Calculated properties

When Au on the Zn site (AuZn) in Ti3 W1 Zn2 (P4/mmm, no. 123) (sublattice concentration 1/8) is calculated with r²SCAN+rVV10, the substitutional energy is -0.4 eV.

We ran HSE06 on the (010) surface of CuCd2InSe4 (Cm) (10.5 Å film) and found that its ionisation energy is 5.6 eV.

When Al4 Ga3 N7 (C2/m, no. 12) is calculated with r²SCAN+rVV10, the computed widest DOS gap near the Fermi level E_F is 2.779 eV and the computed HOMO-LUMO energy gap ΔE_HL is 2.779 eV.

We ran r2SCAN on the (100) face of Cd2 Hg1 S1 Se2 (I-4m2, no. 119) (thickness t = 6.4 Å) and found that its computed direct band gap is 1.455 eV.

We ran PBEsol on Pd substituting for Cu in TiCu2 (Fd-3m) (1 in 16) and found that its density of electronic states g(E) within roughly 0.4 eV on either side of the Fermi level is 1.112 states/eV per atom, its DOS spin polarization near E_F is 33.76 %, its total magnetization of the cell is 12.85 Bohr magnetons and its maximum local spin moment is 1.170 Bohr magnetons.

When neutral O in an interstitial position (O_i) in Ge1 Hf1 Ti1 (P4/nmm, no. 129) (cell size N_atoms = 24) is calculated with PBEsol, the density of electronic states g(E) within roughly 0.4 eV on either side of the Fermi level is 0.651 states/eV per atom.

We ran GFN1-xTB (tight binding) on Al7P3As4 (Cm) and found that its Voigt–Reuss–Hill shear modulus is 32.77 GPa, its Young's modulus (Voigt–Reuss–Hill average) is 84.85 GPa, its Hill-averaged Poisson ratio is 0.295 and its hardness (Vickers, empirical estimate) is 4.949 GPa.

We ran r2SCAN on Br1 Cs1 Hg1 I2 (P21/m, no. 11) and found that its conduction-band effective mass is 0.57 m_0.